Calculated properties

Q: What does r2SCAN give for RhPdSn (P63/mmc)?
A: The ε″ (interband, 0.5 eV) is 69, the ε″ (interband, 0.75 eV) is 48, the ε″ (interband, 1 eV) is 29, the ε″ (interband, 1.25 eV) is 18, the ε″ (interband, 1.5 eV) is 16 and the ε″ (interband, 2 eV) is 15.

Q: What does r2SCAN give for BaCaLa2Rh (P4/mmm)?
A: The formation energy per atom is -0.31 eV per atom.

Q: What does r2SCAN give for CaNi2Sb2 (P4/nmm)?
A: The free-carrier plasma energy without interband screening is 4.25 eV, the smallest eigenvalue of the unscreened plasma frequency tensor is 3.26 eV, the lowest plasmon frequency is 14.91 eV, the −Re(ε)/Im(ε) at a wavelength of 633 nm is 0.20, the solar absorptivity of the opaque material is 44 % and the daylight transmission at 10 nm thickness is 45 %.

Q: What does r2SCAN give for Hf2IrIn (P4/mmm)?
A: The ε″ (interband, 0.5 eV) is 25, the ε″ (interband, 0.75 eV) is 29, the ε″ (interband, 1 eV) is 33, the ε″ (interband, 1.25 eV) is 28, the ε″ (interband, 1.5 eV) is 26 and the ε″ (interband, 2 eV) is 19.